Relaxed structures from a DFT study of O on As's site at the Ga core of the perfect 60° dislocation in GaAs (F-43m)

They can include metastable forms and reference structures, such as a clean host or a free molecule. Learned potentials proposed many of the starting structures, and made any amorphous part.

The defect in the dipole's cell (As287Ga288O, net moment 1 μB), relaxed in r2SCAN:
576
Lattice="18.9511 -19.7375 -0.8986 22.6495 19.7375 0.508 0 0 16.0337" pbc="T T T"
As 24.785 -0.428 -0.222
Ga 27.017 0.441 -0.238
As 23.018 -3.705 0.012
Ga 18.335 -2.882 -0.003
Ga 25.322 -2.854 0.012
Ga 23.181 -6.166 0.139
As 16.098 -3.758 0.083
As 20.636 -16.859 0.205
Ga 23.019 -16.023 0.203
As 23.187 -13.555 0.233
Ga 25.552 -12.76 0.25
As 25.607 -10.267 0.228
Ga 20.926 -9.45 0.219
As 20.875 -6.99 0.161
As 27.962 -6.903 0.203
Ga 16.262 -6.201 0.22
As 30.351 -3.406 0.173
Ga 16.11 -16.035 0.263
As 16.271 -13.582 0.322
Ga 18.576 -12.74 0.261
As 18.621 -10.284 0.263
Ga 27.953 -9.426 0.27
Ga 30.301 -5.967 0.269
Ga 14.051 -9.496 0.381
As 14.004 -7.069 0.386
Ga 11.644 -3.016 0.413
As 11.137 -0.641 0.382
As 11.761 -10.316 0.505
Ga 32.903 -2.745 0.462
Ga 9.475 -6.366 0.618
As 7.16 -7.042 0.725
As 9.47 -3.984 0.742
As 40.42 -0.436 0.656
As 33.589 -0.349 0.673
Ga 35.959 0.427 0.666
As 36.45 2.863 0.835
Ga 5.168 -2.854 0.873
O 30.065 3.285 0.948
Ga 1.193 0.441 1.043
Ga 31.901 3.94 0.953
As 32.07 6.333 1.039
Ga 34.408 7.007 0.95
As 5.707 -0.438 1.069
Ga 8.134 0.332 1.065
As 8.821 2.746 1.136
Ga 30.309 1.265 1.152
Ga 27.543 7.096 1.239
Ga 29.813 10.29 1.164
Ga 11.358 3.454 1.266
As 11.315 6.006 1.25
Ga 13.651 6.927 1.328
As 13.656 9.449 1.274
As 27.52 9.509 1.272
Ga 16.001 10.274 1.348
As 16.062 12.761 1.346
Ga 25.33 13.589 1.342
Ga 25.451 3.755 1.412
As 18.407 6.153 1.414
As 25.307 6.196 1.373
Ga 20.711 6.984 1.412
As 20.669 9.445 1.38
Ga 22.971 10.283 1.358
As 23.026 12.739 1.38
Ga 18.421 13.558 1.391
As 18.617 16.022 1.448
As 25.502 16.041 1.416
As 14.446 -0.543 1.545
As 16.257 2.836 1.467
As 23.221 2.861 1.524
Ga 18.561 3.687 1.501
Ga 20.991 16.864 1.459
Ga 16.676 0.386 1.67
Ga 23.611 0.417 1.748
As 21.356 -0.439 1.761
As 28.36 -0.167 1.766
As 19.52 -3.715 2.024
Ga 21.796 -2.88 1.985
As 26.642 -3.583 2.053
Ga 14.933 -2.929 2.069
Ga 28.984 -2.626 2.082
Ga 19.527 -16.021 2.218
Ga 22.039 -12.726 2.237
As 22.098 -10.258 2.225
Ga 24.43 -9.433 2.221
As 17.419 -7.013 2.224
As 24.406 -6.95 2.157
Ga 19.698 -6.17 2.156
Ga 26.736 -6.084 2.179
As 17.187 -16.883 2.252
As 19.707 -13.561 2.258
Ga 15.171 -12.726 2.334
As 29.117 -10.312 2.291
Ga 17.479 -9.458 2.27
As 31.475 -6.878 2.3
As 15.193 -10.294 2.369
Ga 12.87 -6.265 2.407
Ga 33.852 -6.116 2.446
As 12.75 -3.852 2.395
Ga 10.639 -9.521 2.534
As 34.005 -3.634 2.494
Ga 32.381 0.807 2.498
As 10.613 -7.123 2.594
Ga 36.44 -2.865 2.557
As 36.966 -0.436 2.681
Ga 39.347 0.419 2.674
Ga 6.073 -6.203 2.755
Ga 8.46 -3.093 2.789
Ga 35.375 3.807 2.811
As 6.157 -3.773 2.853
As 33.054 3.124 2.907
As 35.524 6.22 2.933
As 2.268 -0.417 3.04
As 9.048 -0.726 3.091
Ga 4.647 0.437 3.071
As 5.2 2.865 3.103
Ga 7.651 3.623 3.135
Ga 31.019 7.125 3.092
As 30.961 9.523 3.146
As 7.758 6.116 3.159
As 28.725 6.35 3.226
Ga 10.138 6.895 3.233
As 12.67 2.707 3.31
Ga 12.486 10.327 3.255
Ga 26.389 10.312 3.292
As 26.425 12.745 3.333
Ga 13.148 0.236 3.428
Ga 14.992 3.638 3.428
As 14.88 6.125 3.357
As 21.88 6.162 3.427
Ga 17.208 6.967 3.404
Ga 24.154 7.012 3.38
As 17.18 9.445 3.362
As 24.11 9.459 3.358
Ga 19.508 10.264 3.384
As 19.571 12.729 3.394
Ga 21.899 13.564 3.394
Ga 24.431 16.887 3.437
As 19.772 2.859 3.533
As 26.534 2.888 3.451
Ga 22.046 3.708 3.51
Ga 28.597 4.003 3.504
As 22.095 16.022 3.453
As 17.896 -0.445 3.725
Ga 20.155 0.41 3.723
Ga 27.073 0.482 3.717
As 24.835 -0.42 3.787
As 23.023 -3.701 4.017
Ga 18.337 -2.879 4.006
Ga 25.329 -2.856 4.016
Ga 23.184 -6.165 4.144
As 16.1 -3.753 4.092
As 20.637 -16.861 4.212
Ga 16.07 -16.038 4.249
Ga 23.019 -16.023 4.21
As 23.186 -13.555 4.24
As 25.606 -10.268 4.235
Ga 20.925 -9.45 4.225
As 20.876 -6.988 4.167
As 27.958 -6.905 4.207
Ga 16.267 -6.193 4.229
As 30.326 -3.409 4.168
As 16.259 -13.584 4.324
Ga 25.551 -12.76 4.256
Ga 18.568 -12.742 4.266
As 18.618 -10.285 4.269
Ga 27.952 -9.428 4.273
Ga 30.295 -5.971 4.264
Ga 14.068 -9.478 4.391
As 14.011 -7.056 4.395
Ga 11.645 -3.019 4.421
As 11.138 -0.644 4.391
As 11.783 -10.284 4.518
Ga 32.837 -2.691 4.462
Ga 9.475 -6.37 4.627
As 33.323 -0.233 4.567
Ga 35.798 0.461 4.633
As 7.162 -7.048 4.733
As 9.471 -3.987 4.75
As 40.427 -0.44 4.662
As 36.384 2.877 4.798
Ga 5.169 -2.856 4.883
Ga 32.148 3.984 5.004
Ga 34.444 7.049 4.967
As 5.707 -0.439 5.077
Ga 8.134 0.332 5.073
Ga 1.196 0.44 5.051
As 8.821 2.746 5.145
As 32.129 6.368 5.079
As 29.933 3.096 5.23
Ga 29.817 10.283 5.178
Ga 11.36 3.454 5.275
As 11.315 6.006 5.258
Ga 13.652 6.927 5.337
Ga 27.552 7.08 5.29
As 13.657 9.449 5.281
As 27.525 9.498 5.277
As 18.408 6.152 5.425
As 25.307 6.192 5.385
Ga 20.712 6.983 5.428
As 20.67 9.444 5.391
Ga 16.002 10.273 5.356
Ga 22.973 10.282 5.371
As 23.027 12.737 5.39
As 16.063 12.761 5.352
Ga 18.423 13.557 5.4
Ga 25.331 13.587 5.355
As 25.503 16.039 5.427
As 16.259 2.836 5.478
As 23.201 2.856 5.539
Ga 18.562 3.687 5.513
Ga 25.427 3.752 5.485
As 18.618 16.02 5.453
Ga 20.992 16.86 5.466
As 14.447 -0.541 5.555
Ga 16.676 0.387 5.682
As 21.367 -0.44 5.765
As 28.251 -0.371 5.793
Ga 23.625 0.416 5.751
As 19.522 -3.715 6.031
Ga 21.799 -2.881 5.993
As 26.603 -3.656 6.067
Ga 14.933 -2.927 6.079
Ga 28.952 -2.78 6.12
Ga 30.244 0.86 6.134
As 17.162 -16.88 6.24
Ga 19.51 -16.024 6.214
Ga 22.031 -12.734 6.243
As 22.088 -10.268 6.232
Ga 24.42 -9.451 6.229
As 17.421 -7.012 6.232
As 24.387 -6.975 6.166
Ga 19.7 -6.17 6.164
Ga 26.714 -6.135 6.19
As 19.698 -13.565 6.262
Ga 15.176 -12.729 6.348
As 29.116 -10.31 6.297
Ga 17.482 -9.459 6.28
As 31.472 -6.874 6.301
As 15.197 -10.295 6.379
Ga 12.871 -6.262 6.418
Ga 33.848 -6.101 6.438
As 12.75 -3.85 6.405
Ga 10.641 -9.517 6.548
As 34 -3.609 6.466
As 10.614 -7.12 6.605
Ga 36.435 -2.85 6.551
As 36.912 -0.412 6.625
Ga 39.313 0.424 6.649
Ga 32.572 0.726 6.748
Ga 6.075 -6.209 6.764
Ga 8.461 -3.095 6.797
As 6.159 -3.777 6.861
Ga 35.447 3.788 6.858
As 35.534 6.211 6.949
As 2.27 -0.418 7.048
As 33.156 3.084 6.981
As 9.048 -0.727 7.099
Ga 4.647 0.438 7.079
As 5.198 2.866 7.111
Ga 7.65 3.623 7.143
Ga 30.996 7.122 7.112
As 7.757 6.116 7.167
Ga 10.137 6.896 7.24
As 30.965 9.521 7.16
As 12.673 2.708 7.319
Ga 28.759 3.912 7.261
As 28.719 6.316 7.268
Ga 12.485 10.33 7.261
Ga 26.397 10.296 7.309
As 26.429 12.734 7.341
Ga 13.147 0.237 7.437
Ga 14.997 3.639 7.44
As 14.881 6.125 7.367
As 21.886 6.158 7.439
Ga 17.21 6.966 7.415
Ga 24.162 7.008 7.401
As 17.181 9.443 7.37
As 24.114 9.455 7.37
Ga 19.51 10.263 7.395
As 19.572 12.729 7.402
Ga 21.9 13.563 7.404
Ga 24.431 16.886 7.446
As 19.774 2.856 7.547
As 26.601 2.909 7.473
Ga 22.046 3.703 7.537
As 22.095 16.021 7.461
As 17.904 -0.444 7.733
Ga 20.167 0.408 7.732
As 24.818 -0.438 7.802
Ga 27.038 0.484 7.757
As 23.016 -3.709 8.029
Ga 18.339 -2.879 8.014
Ga 25.324 -2.876 8.033
As 16.102 -3.752 8.1
As 20.622 -16.858 8.213
Ga 23.01 -16.025 8.215
As 23.181 -13.558 8.247
As 25.603 -10.274 8.244
Ga 20.925 -9.452 8.235
As 20.873 -6.992 8.177
As 27.956 -6.919 8.219
Ga 16.268 -6.193 8.237
Ga 23.18 -6.173 8.155
As 30.336 -3.436 8.196
Ga 16.11 -16.036 8.273
As 16.269 -13.582 8.337
Ga 25.548 -12.765 8.264
Ga 18.573 -12.741 8.277
As 18.62 -10.285 8.279
Ga 27.95 -9.438 8.284
Ga 30.299 -5.991 8.281
Ga 14.069 -9.479 8.4
As 14.012 -7.057 8.404
Ga 11.645 -3.017 8.431
As 11.137 -0.642 8.4
As 11.784 -10.289 8.527
Ga 32.88 -2.744 8.482
Ga 9.474 -6.368 8.638
As 40.404 -0.43 8.647
As 7.162 -7.05 8.745
As 33.519 -0.326 8.698
Ga 35.918 0.44 8.678
As 9.47 -3.986 8.76
As 36.45 2.867 8.841
Ga 5.169 -2.855 8.888
Ga 1.182 0.443 9.047
Ga 32.129 3.965 9.031
Ga 34.442 7.043 8.977
As 5.708 -0.439 9.084
Ga 8.134 0.332 9.081
As 32.13 6.355 9.086
As 8.82 2.746 9.152
As 29.896 3.117 9.247
Ga 29.815 10.28 9.19
Ga 11.358 3.455 9.282
As 11.314 6.007 9.266
Ga 13.651 6.928 9.344
Ga 27.569 7.061 9.306
As 13.655 9.451 9.287
As 27.528 9.483 9.298
As 16.059 12.769 9.349
As 18.412 6.151 9.435
As 25.32 6.181 9.399
Ga 20.718 6.98 9.439
As 20.673 9.441 9.401
Ga 15.999 10.279 9.358
Ga 22.977 10.278 9.383
As 23.029 12.735 9.399
Ga 18.419 13.564 9.402
Ga 25.334 13.58 9.363
As 18.613 16.03 9.449
As 25.504 16.034 9.434
As 16.267 2.838 9.491
Ga 18.574 3.686 9.532
Ga 25.465 3.737 9.488
Ga 20.988 16.868 9.468
As 14.447 -0.541 9.562
As 23.229 2.856 9.555
Ga 16.677 0.387 9.688
As 21.372 -0.44 9.779
As 28.274 -0.365 9.808
Ga 23.633 0.414 9.775
As 19.521 -3.715 10.041
Ga 21.797 -2.882 10.005
As 26.604 -3.659 10.081
Ga 14.934 -2.927 10.087
Ga 28.951 -2.776 10.133
Ga 30.281 0.876 10.067
Ga 19.522 -16.023 10.233
As 22.089 -10.268 10.242
Ga 24.42 -9.453 10.239
As 17.42 -7.013 10.241
As 24.387 -6.977 10.176
Ga 19.698 -6.17 10.174
Ga 26.714 -6.138 10.2
As 17.183 -16.881 10.269
As 19.702 -13.564 10.274
Ga 22.033 -12.734 10.254
As 29.115 -10.316 10.308
Ga 17.482 -9.459 10.289
As 31.473 -6.887 10.318
Ga 15.177 -12.73 10.358
As 15.198 -10.295 10.388
Ga 12.871 -6.263 10.426
As 12.751 -3.85 10.414
Ga 33.853 -6.127 10.454
As 34.017 -3.646 10.493
Ga 10.639 -9.521 10.555
As 10.614 -7.122 10.613
Ga 36.451 -2.866 10.567
As 36.982 -0.436 10.669
Ga 39.357 0.421 10.674
Ga 32.584 0.716 10.746
Ga 6.071 -6.202 10.769
Ga 8.46 -3.093 10.806
As 6.156 -3.772 10.868
Ga 35.455 3.786 10.871
As 2.263 -0.414 11.045
As 33.17 3.074 10.994
As 35.535 6.209 10.958
As 9.047 -0.725 11.108
Ga 4.642 0.438 11.082
As 5.194 2.866 11.115
Ga 7.647 3.622 11.149
Ga 31.001 7.108 11.121
As 7.755 6.114 11.175
Ga 10.136 6.892 11.249
As 30.967 9.511 11.168
As 12.67 2.709 11.326
Ga 28.795 3.868 11.336
As 28.733 6.282 11.291
Ga 12.485 10.321 11.272
Ga 26.401 10.291 11.321
Ga 13.147 0.237 11.444
Ga 14.992 3.639 11.445
As 14.879 6.126 11.374
Ga 17.208 6.969 11.419
Ga 24.173 6.998 11.409
As 17.178 9.447 11.374
As 24.118 9.449 11.381
Ga 19.507 10.267 11.398
As 19.569 12.733 11.405
As 26.429 12.731 11.353
Ga 21.898 13.568 11.407
Ga 24.43 16.89 11.448
As 26.621 2.899 11.501
As 21.894 6.156 11.451
As 22.094 16.026 11.462
As 19.801 2.862 11.565
Ga 22.088 3.701 11.561
As 17.9 -0.443 11.738
Ga 20.161 0.411 11.738
As 24.848 -0.431 11.817
Ga 27.085 0.483 11.798
As 23.018 -3.707 12.038
Ga 18.338 -2.878 12.023
Ga 25.325 -2.871 12.045
As 16.101 -3.752 12.109
As 20.637 -16.859 12.227
Ga 23.018 -16.024 12.226
Ga 20.924 -9.452 12.245
As 20.873 -6.991 12.186
As 27.955 -6.919 12.229
Ga 16.268 -6.193 12.246
Ga 23.18 -6.171 12.165
As 30.335 -3.438 12.206
Ga 16.102 -16.038 12.292
As 16.268 -13.584 12.349
As 23.185 -13.558 12.257
Ga 25.55 -12.764 12.274
Ga 18.573 -12.742 12.287
As 18.619 -10.286 12.289
As 25.604 -10.273 12.253
Ga 27.951 -9.437 12.294
Ga 30.297 -5.989 12.291
Ga 14.067 -9.482 12.408
As 14.011 -7.059 12.413
Ga 11.645 -3.016 12.438
As 11.137 -0.642 12.408
As 11.783 -10.294 12.534
Ga 32.876 -2.761 12.49
Ga 9.474 -6.367 12.644
As 7.159 -7.042 12.748
As 40.435 -0.438 12.668
As 33.535 -0.35 12.678
Ga 35.935 0.438 12.687
As 9.47 -3.985 12.767
Ga 5.166 -2.853 12.897
As 36.435 2.867 12.866
Ga 32.13 3.933 13.041
Ga 34.434 7.036 12.984
As 5.702 -0.436 13.091
Ga 8.13 0.333 13.089
Ga 1.201 0.441 13.061
As 32.127 6.334 13.097
As 8.818 2.746 13.16
Ga 29.81 10.291 13.185
As 29.931 3.046 13.338
Ga 11.357 3.454 13.29
As 11.313 6.006 13.275
Ga 27.583 7.039 13.314
As 13.655 9.449 13.299
As 27.534 9.469 13.31
As 18.408 6.154 13.439
As 25.331 6.174 13.413
Ga 13.65 6.927 13.353
Ga 20.714 6.984 13.441
As 20.668 9.446 13.405
Ga 16.001 10.271 13.37
Ga 22.972 10.284 13.383
As 23.025 12.741 13.404
As 16.064 12.756 13.365
Ga 18.423 13.556 13.413
Ga 25.329 13.59 13.366
As 25.499 16.043 13.44
As 16.259 2.837 13.493
Ga 18.564 3.688 13.528
Ga 25.559 3.734 13.547
As 18.625 16.019 13.465
Ga 20.998 16.863 13.479
As 14.447 -0.541 13.57
As 23.292 2.87 13.588
Ga 16.677 0.387 13.696
As 21.364 -0.436 13.776
Ga 23.622 0.421 13.766
As 28.297 -0.351 13.855
As 19.522 -3.714 14.049
Ga 21.798 -2.878 14.012
As 26.606 -3.653 14.089
Ga 14.934 -2.927 14.095
Ga 28.95 -2.751 14.138
Ga 19.529 -16.023 14.241
Ga 24.421 -9.45 14.247
As 24.388 -6.975 14.185
Ga 19.698 -6.169 14.183
Ga 26.713 -6.129 14.209
As 17.191 -16.882 14.278
As 19.706 -13.564 14.283
Ga 22.036 -12.733 14.262
As 22.091 -10.267 14.251
As 29.116 -10.312 14.319
Ga 17.479 -9.46 14.299
As 17.42 -7.014 14.25
As 31.474 -6.878 14.33
Ga 15.173 -12.732 14.368
As 15.193 -10.298 14.398
Ga 12.872 -6.26 14.434
As 12.751 -3.848 14.422
Ga 33.856 -6.128 14.464
As 34.025 -3.649 14.5
Ga 30.251 0.885 14.487
Ga 10.643 -9.512 14.558
As 10.616 -7.116 14.621
Ga 36.458 -2.867 14.575
As 36.997 -0.438 14.676
Ga 39.367 0.419 14.681
Ga 32.67 0.673 14.735
Ga 6.072 -6.203 14.778
Ga 8.46 -3.092 14.813
As 6.156 -3.772 14.876
Ga 35.431 3.783 14.902
As 33.136 3.059 15.029
As 35.53 6.203 14.965
As 9.047 -0.725 15.116
As 2.266 -0.414 15.065
Ga 4.645 0.438 15.097
As 5.199 2.866 15.128
Ga 30.985 7.158 15.1
Ga 7.649 3.623 15.16
As 7.757 6.116 15.185
As 30.966 9.548 15.165
As 12.67 2.708 15.334
As 28.746 6.281 15.317
Ga 10.137 6.895 15.259
Ga 12.485 10.327 15.283
Ga 26.393 10.308 15.31
As 14.879 6.125 15.382
Ga 17.207 6.968 15.428
Ga 24.161 7.011 15.4
As 17.179 9.445 15.386
As 24.112 9.459 15.381
Ga 19.507 10.266 15.408
As 19.57 12.731 15.418
As 26.425 12.743 15.354
Ga 21.898 13.566 15.418
Ga 13.147 0.237 15.453
Ga 14.992 3.639 15.452
Ga 22.051 3.702 15.538
Ga 28.993 3.87 15.464
As 21.885 6.159 15.451
As 22.094 16.024 15.478
Ga 24.429 16.89 15.461
As 19.776 2.858 15.557
As 26.765 2.905 15.573
As 17.9 -0.446 15.747
Ga 20.161 0.409 15.743
